DFT results

Formula; Case; Theory; Remark; Result
CH3 adsorbed on Si-terminated NbSi2(10-12) precovered with 5.2 I per nm²; slab cell with a surface area of 1.53 nm²; rev-vdW-DF2; -; "shortest C–Si bond length between adsorbate and surface 1.90 Å; d(C–H) in the adsorbate 1.10 Å"
CH2 adsorbed on Si-terminated NiSi2(111) precovered with 7.8 O per nm²; slab cell with a surface area of 1.15 nm²; rev-vdW-DF2; "the surface itself rearranges; the layer rearranges into a lower form than its reference; an adsorbed state may be short-lived; the layer has a lower arrangement that the search missed; the search may have missed a lower arrangement of the layer; may include a further rebuilding of the surface"; "shortest C–Si bond length between adsorbate and surface 1.82 Å; shortest C–Ni bond length between adsorbate and surface 2.13 Å; d(C–H) in the adsorbate 1.10 Å"
Zr(cyclo[CCHCHCHCH])CpCl2 adsorbed on Si-terminated ZrSi2(021) (axes c < a < b); -; rev-vdW-DF2; -; "shortest C–Si bond length between adsorbate and surface 1.91 Å; shortest C–Zr bond length between adsorbate and surface 2.62 Å; shortest Cl–Zr bond length between adsorbate and surface 2.97 Å; max. Zr-C bond length (adsorbate) 2.55 Å; longest C-C bond length in the adsorbate 1.45 Å; d(Zr–Cl) in the adsorbate 2.48 Å"